First-principles data

Formula	Space group	Case	Method	Remark	Result
ligand-exchange pathway from WCl₆ + Zn(C₂H₅)₂ to W(C₂H₅)Cl₅ + Zn(C₂H₅)Cl in the gas phase	-	-	ωB97M-V//ωB97X-D3(BJ) (ωB97X-V for some structures)	-	ratio of the Eckart tunneling-corrected to the uncorrected rate constant for the highest TS at 100 °C 1; ratio of the Eckart tunneling-corrected to the uncorrected rate constant for the highest TS at 200 °C 1; ratio of the Eckart tunneling-corrected to the uncorrected rate constant for the highest TS at 300 °C 1; ratio of the Eckart tunneling-corrected to the uncorrected rate constant for the highest TS at 400 °C 1
MoCl₄ adsorbed on the Mo(110) surface precovered with 3.6 × 10^14 C₂H₅/cm²	-	supercell area of 1.12 nm²	r2SCAN+rVV10//rev-vdW-DF2	the same calculation in rev-vdW-DF2 missed its lab check on clean surfaces; it may split as it lands	binding energy to the surface (negative if bound) -4.81 eV
C	Fd-3m	Si on C's site, neutral, 1e20 defects/cm³	r2SCAN + T-matrix and Boltzmann transport	this method missed its lab check	reduction in lattice thermal conductivity at 300 K 60 %; defect contribution to the thermal resistivity at 300 K 0.65 m K/kW
a-InZnO (In:Zn = 1:1)	-	H that isn't a hydroxyl's at interstitial H (charge 0; with a neutral H atom or a hole on O)	HSE06 on r2SCAN geometries	a learned potential made the glass; such forms are almost never the stable ones; most sites ionize in HSE06	average isotropic ¹H HFCC for 10 sites 793 MHz; minimum isotropic ¹H HFCC across 10 sites 615 MHz; maximum ¹H Fermi contact term among 10 sites 920 MHz; 1σ spread in A_iso(¹H) across 10 sites 109 MHz